First-principles data

Si2N2O, thin film exposing the (110) face, roughly 14 angstroms thick by HSE06@PBE => EA 2.39 eV
InBr3 [C2/m], free-standing 2D crystal, 1 layer thick by LDA => EA 4.21 eV
In2GaSb3Te9, free-standing 2D crystal by LDA (remark: doubtful) => EA 5.09 eV
NaZnSb [P4/nmm], (100) surface, 11.0 Å film by RPBE => EA 3.06 eV
CdHgSSe [R3m], (11-20) face, 6.5-Å-thick slab by PBE+D3 => EA 4.40 eV
Al2TeSe, point defect Sb_Se in a sheet, sublattice concentration 1/9 by HSE06@PBE (remark: doubtful) => EA 4.73 eV
GaAlN2 [P3m1], (11-20) face, 9.4-Å-thick slab by PBEsol => EA 3.54 eV
3C-SiC, (110) face, 6.2-Å-thick slab passivated with hydrogen by PBE+D3(BJ) => EA 2.73 eV
wurtzite MgO [P63mc], (10-10) surface, 5.7 Å film by PBE => EA 2.67 eV [experimental value: MgO (Fm-3m): electron affinity = 0.85 eV]
In2GaSb2As [Imm2], (100) face, 8.8-Å-thick slab by LDA => EA 3.93 eV
AgAsO2 [C2], (001) face, 18.9-Å-thick slab by r2SCAN => EA 2.70 eV
InGa3AsPSb2 [Cm], (010) face, 8.4-Å-thick slab by LDA => EA 4.03 eV
Cs2SnF6 [P-3m1], (11-20) face, 6.3-Å-thick slab by HSE06@PBE => EA 1.83 eV
BiSbSeTe2 [P2/m], free-standing 2D crystal, 3L by r2SCAN => EA 4.47 eV
PtS2 [P-3m1], free-standing 2D crystal, 1 layer thick by LDA => EA 4.85 eV
α-LiGaO2 [R-3m], (11-20) surface, 5.8 Å film by HSE06@PBE => EA 2.96 eV